DFT results

Compound; System; Functional; Remark; Result
the reaction SiH2F2* → SiH2F* + F* on Ir(100); -; r2SCAN+rVV10//rev-vdW-DF2; "the same calculation in rev-vdW-DF2 missed its lab check; it probably has a faster way to split; only an estimate, as no saddle converged; a reactant or product has no intact minimum"; energy of the transition state relative to the gas-phase reactant -0.39 eV
HCOOH(a) → HCO(a) + OH(a) on Ru(0001) precovered with 5.9 × 10¹⁴ CO/cm²; A = 1.02 nm²; RPBE//rev-vdW-DF2; any barrier to entering the layer is left out; energy of the transition state relative to the gas-phase reactant 0.85 eV
elementary step BH3* → BH2* + H* on the Rh(111) surface precovered by 2.5 Me-amd nm⁻²; 1.57 nm² cell, Me-amd: N,N'-dimethylacetamidinate; rev-vdW-DF2; "this method missed its lab check on clean surfaces' barriers; any barrier to entering the layer is left out"; energy of the transition state relative to the gas-phase reactant -2.56 eV
elementary step MoOCl3* → MoOCl2* + Cl* on Cl-covered Mo(110) with 8.0 preadsorbed Cl atoms per nm²; A = 1.12 nm²; rev-vdW-DF2; "this method missed its lab check on clean surfaces' barriers; the barrier may be too high, as the path starts above the reactants' lowest state"; "energy of the transition state relative to the gas-phase reactant -0.08 eV; energy of the transition state less that on the clean surface, both relative to the gas 5.08 eV"